Q: What does r2SCAN with HSE06 band edges give for Sm on the Mg site in MgB2C2 (space group Cmce, orthorhombic) (site 8f at 0 0.22 0.49, in the growth that favours it most)?
A: The formation energy (EF = Eg/2) is 0.83 eV.